{"compound": "SiO₂ (amorphous, surface OH: 4.1 nm⁻²)", "system": "band of the bend of CH bonded to two C (mixed with the C-C stretch of CH bonded to two C; the highest in wavenumber of 6 such; one mode per cell) at the reacting site after the step O-H* + SiPh(OMe)3 → O-SiPh(OMe)2* + MeOH, 1.5 nm² surface cell", "method": "r2SCAN+rVV10", "remark": "not checked against measurements; one small patch, and a learned potential made the glass; the product may have lower forms", "infrared intensity (per cell, field normal to the surface) [km/mol]": 0.1}
{"compound": "otherwise H-passivated (110) surface of Si", "system": "band of the scissor of SiH2 bonded to Cl and Ge (one mode per cell) at the reacting site before the step SiH2Cl* → SiH* + HCl(g) (at two bonded surface atoms (Ge-SiH2Cl and Ge-H)), 1.3 nm² surface cell", "method": "GGA-PBEsol", "remark": "not checked against measurements", "infrared intensity (per cell, field normal to the surface) [km/mol]": 2.6}